Calculated properties

1. third transition state in the aqueous cleavage of the Si-Si bond of Si(OH)F-Si on an edge of a ten-atom cage cut from silicon and capped with H, as on a (100) face (a cluster model of silicon) by acid hydrolysis with H3O⁺, 3 further explicit waters, etchant at 1 mol/L, associative path; at this point: Si-Si breaks: ωB97M-V/SMD//B3LYP-D4 Wiberg bond index (WBI) for the Si-Si bond to the departing group 0.07, intrinsic atomic orbital partial charge on the central silicon atom 1.57 e, net atomic charge of the leaving Si from IAO population analysis -0.43 e